Simulation summary

PBE+D3(BJ) run on BiSb3Se3Te3 (space group R3m) finished: lattice parameter a = 4.174 Å, c-axis lattice parameter = 58.16 Å, theoretical density = 6.777 g cm⁻³, average nearest-neighbour interatomic distance = 2.963 Å
DFT (PBE) run on TiZrBa2O6 (space group Fm-3m, #225) finished: lattice parameter a = 8.261 Å, theoretical density = 6.006 g cm⁻³, average nearest-neighbour interatomic distance = 2.202 Å
PBE+U run on RbV4O8 (space group Cm) finished: lattice parameter a = 14.15 Å, b-axis length = 3.091 Å, c-axis lattice parameter = 10.00 Å, angle between the a and c axes of the conventional cell = 134.5 °
PBE+U run on Co5FeO8 (space group R-3m, #166) finished: lattice parameter a = 5.810 Å, c-axis lattice parameter = 14.31 Å
DFT (PBEsol) run on BiCuK2F6 (space group P4/mmm, #123) finished: lattice parameter a = 4.439 Å, c-axis lattice parameter = 9.193 Å, theoretical density = 4.259 g cm⁻³, average nearest-neighbour interatomic distance = 2.326 Å
DFT (PBE) run on InCoNb2S2 (space group Pm, #6) finished: lattice parameter a = 5.252 Å, b-axis length = 3.288 Å, c-axis lattice parameter = 6.137 Å, theoretical density = 7.044 g cm⁻³, average nearest-neighbour interatomic distance = 2.349 Å, angle between the a and c axes of the conventional cell = 109.5 °
r2SCAN meta-GGA run on Cd3Mg2Te5 (space group R3m, #160), ε_[0001] = +1%, uniaxial finished: lattice parameter a = 4.601 Å, c-axis lattice parameter = 56.91 Å, theoretical density = 4.888 g cm⁻³, average nearest-neighbour interatomic distance = 2.819 Å, min. Cd–1NN distance = 2.836 Å, distance from Cd to its farthest first-shell neighbor = 2.853 Å
DFT-LDA run on TiHf2NbO8 (space group Pmmm) finished: lattice parameter a = 3.082 Å, b-axis length = 6.652 Å, c-axis lattice parameter = 6.721 Å, theoretical density = 7.540 g cm⁻³, average nearest-neighbour interatomic distance = 2.002 Å
r²SCAN+rVV10 run on GeSiCSn (space group R3m) finished: lattice parameter a = 3.082 Å, c-axis lattice parameter = 25.39 Å, theoretical density = 5.520 g cm⁻³, average nearest-neighbour interatomic distance = 2.129 Å
r2SCAN meta-GGA run on InBi2SbTe6, nanosheet finished: lattice parameter a = 4.347 Å, b-axis length = 7.538 Å, average nearest-neighbour interatomic distance = 3.005 Å, z_max − z_min of the atomic positions = 7.424 Å
PBE+U run on RbCrW2O8 (space group P-3m1) finished: lattice parameter a = 5.802 Å, c-axis lattice parameter = 7.760 Å
DFT (PBE) run on Co2Mg4Ca5 (space group Pbam, #55) finished: lattice parameter a = 8.420 Å, b-axis length = 18.30 Å, c-axis lattice parameter = 3.793 Å
DFT (PBEsol) run on Ti8C5 (space group R-3m, #166) finished: lattice parameter a = 6.075 Å, c-axis lattice parameter = 14.73 Å, theoretical density = 4.689 g cm⁻³, average nearest-neighbour interatomic distance = 2.097 Å, min. Ti–1NN distance = 2.087 Å, distance from Ti to its farthest first-shell neighbor = 2.145 Å; vs expt.: a = 6.115, c = 14.9 Å (trigonal ordered)
DFT (PBE) run on Nb2CN (space group Pmm2, #25), biaxially strained by -1% in the (100) plane finished: lattice parameter a = 2.878 Å, b-axis length = 2.984 Å, c-axis lattice parameter = 5.151 Å, theoretical density = 7.952 g cm⁻³, average nearest-neighbour interatomic distance = 2.235 Å, min. N–1NN distance = 2.241 Å
DFT (PBE) run on CuNiCo10 (space group P3m1, #156), biaxially strained by +1.6% in the (0001) plane finished: lattice parameter a = 2.542 Å, c-axis lattice parameter = 24.22 Å, theoretical density = 8.720 g cm⁻³, average nearest-neighbour interatomic distance = 2.467 Å, min. Ni–1NN distance = 2.496 Å, distance from Ni to its farthest first-shell neighbor = 2.542 Å
r2SCAN meta-GGA run on PbSnSSe (space group Amm2), at 6 GPa finished: lattice parameter a = 4.143 Å, b-axis length = 4.088 Å, c-axis lattice parameter = 11.27 Å, theoretical density = 7.603 g cm⁻³, average nearest-neighbour interatomic distance = 2.684 Å
DFT (PBEsol) run on BiAlSr2O6 (space group Fm-3m, #225) finished: lattice parameter a = 7.947 Å, theoretical density = 6.711 g cm⁻³, average nearest-neighbour interatomic distance = 2.101 Å
DFT (PBE) run on layered perovskite SRO214 (space group I4/mmm, #139), biaxially strained by -1.6% in the (001) plane finished: lattice parameter a = 3.819 Å, c-axis lattice parameter = 13.02 Å, theoretical density = 5.952 g cm⁻³, average nearest-neighbour interatomic distance = 2.126 Å, min. Sr–1NN distance = 2.464 Å, distance from Sr to its farthest first-shell neighbor = 2.717 Å; vs expt.: unstrained Sr2RuO4 (K2NiF4 type, I4/mmm): a = 3.875, c = 12.728 Å, density = 5.911 g/cm³
DFT (PBEsol) run on NiTiSi4 (space group P2/c, #13), P = 5 GPa finished: lattice parameter a = 5.642 Å, b-axis length = 4.493 Å, c-axis lattice parameter = 5.967 Å, theoretical density = 4.811 g cm⁻³, average nearest-neighbour interatomic distance = 2.413 Å, min. Ti–1NN distance = 2.548 Å
DFT (PBE) run on Sr4ScNbSe8 (space group C2/m), at 6 GPa finished: lattice parameter a = 15.97 Å, b-axis length = 4.966 Å, c-axis lattice parameter = 9.818 Å, theoretical density = 5.058 g cm⁻³, average nearest-neighbour interatomic distance = 2.647 Å, min. Nb–1NN distance = 2.483 Å
DFT (PBE) run on AlGa2N3 (space group P3m1, #156), biaxially strained by +1% in the (0001) plane finished: lattice parameter a = 3.221 Å, c-axis lattice parameter = 15.45 Å, theoretical density = 4.989 g cm⁻³, average nearest-neighbour interatomic distance = 1.945 Å, min. Ga–1NN distance = 1.965 Å, distance from Ga to its farthest first-shell neighbor = 1.988 Å
DFT (PBEsol) run on ZnGeN2 (zinc germanium dinitride) (space group P2_1/c, #14), biaxially strained by -1.5% in the (001) plane finished: lattice parameter a = 5.400 Å, b-axis length = 6.286 Å, c-axis lattice parameter = 5.545 Å, theoretical density = 5.858 g cm⁻³, average nearest-neighbour interatomic distance = 1.891 Å, min. Zn–1NN distance = 1.961 Å
DFT (PBEsol) run on Ni2CoPtGe2Si2 (space group Pm, #6) finished: lattice parameter a = 5.281 Å, b-axis length = 3.415 Å, c-axis lattice parameter = 5.817 Å, theoretical density = 9.068 g cm⁻³, average nearest-neighbour interatomic distance = 2.310 Å, angle between the a and c axes of the conventional cell = 90.59 °
DFT (PBE) run on HfBa4O6 (space group R-3c, #167) finished: lattice parameter a = 10.45 Å, c-axis lattice parameter = 12.93 Å, theoretical density = 6.710 g cm⁻³, average nearest-neighbour interatomic distance = 2.366 Å, min. O–1NN distance = 2.132 Å, distance from O to its farthest first-shell neighbor = 2.132 Å